Calculated properties

At the HSE06 on r2SCAN geometries level, an O atom (bonded to 2 In and 1 Ga; 3.61 Å from the defect) at interstitial H (charge -1; as H on metal; nearest metals Ga at 1.8 Å, In at 1.8 Å, In at 2.9 Å, Ga at 3.0 Å and Ga at 3.3 Å) in amorphous indium-gallium oxide (2:1 In:Ga) (remark: such values missed their lab check; a learned potential made the glass; usually not the lowest form at this charge) shows a quadrupole coupling C_Q of ¹⁷O of 4.78 MHz.